- amorphous phase of In-Ga-Zn-O with 1:1:2 cation stoichiometry, In atom (bonded to 6 O; 3.83 Å from the defect) at an O vacancy holding one H (charge -1; as H on metal; the missing O was bonded to 1 Ga and 2 Zn; nearest metals Zn at 1.6 Å, Zn at 1.9 Å, Ga at 2.0 Å, Zn at 2.9 Å and Ga at 3.3 Å): r2SCAN (remark: such values missed their lab check, which had only other elements; a learned potential made the glass; it may ionize in a larger cell; metals trap two of the electrons, and in HSE06 such forms are almost never as stable as charge +1) ¹¹⁵In NQCC (C_Q) -162 MHz, EFG asymmetry parameter η 0.81